DFT results

Task: estimate the hybrid DFT (HSE06) result for Ga vacancy near the pseudomorphic Al₀.₅Ga₀.₅N/GaN(0001) interface (6.2 Å into GaN from interface 1, Ga-face GaN (0001) / Al₀.₅Ga₀.₅N, 4-fold N coordination) (remark: one site in one model; the defect moves or rebonds away from this site; this method missed its lab check).
Answer: thermodynamic charge-state transition energy (+3/0) from the valence band top of Al₀.₅Ga₀.₅N 1.33 eV and E_C − E_t (+3/0, Al₀.₅Ga₀.₅N) 2.82 eV